First-principles data

Calculations on a neutral magnesium vacancy in BaMgPF (P4/nmm, No. 129) (64-atom cell) with MS0 yield a total spin moment per cell of 2 μB and a maximum atom-resolved spin moment of 0.179 μB.
Calculations on a neutral tin-on-iron antisite defect in MnFe2Sn (R-3m, No. 166) (32-atom cell) with BEEF-vdW (remark: doubtful) yield a density of states within about 0.4 eV of the Fermi energy of 0.818 states/eV per atom, a spin polarisation of the electronic states near the Fermi level of -0.80 %, a total spin moment per cell of 1.954 μB and a maximum atom-resolved spin moment of 2.831 μB.
With LDA, we obtain for bismuth replacing tellurium in cubic antiperovskite Na3TeH (1 in 8) a total spin moment per cell of 1 μB and a maximum atom-resolved spin moment of 0.780 μB.
With r2SCAN, we obtain for lanthanum replacing barium in BaAu2In (R-3m, No. 166) (1 in 8) a density of states within about 0.4 eV of the Fermi energy of 0.563 states/eV per atom.
With HSE06, we obtain for a (001) slab of Mg5Ga2 (C2/c, No. 15) (4.5 Å film) (remark: doubtful) a density of states within about 0.2 eV of the Fermi energy of 0.337 states/eV per atom.
With r2SCAN, we obtain for silver replacing tin in Sn2TiO4 (P4_2/mbc, No. 135) (1 in 8) a unit-cell parameter c of 5.959 Å, an average distance from the dopant site to its 3 nearest neighbors of 2.464 Å and a per-atom volume change ΔV/V0 of -4.167 %.
Calculations on Cd substituting for Si (next to 3 Co and 6 Ti) in TiCoSi (P-62m) (1 in 9) with r²SCAN+SOC (remark: doubtful: it includes the strain energy of another functional's geometry) yield a substitution energy of 3.73 eV.
Calculations on ThFe2Ge2 (I4/mmm, No. 139) with r²SCAN-L yield a density of states within about 0.2 eV of the Fermi energy of 0.658 states/eV per atom.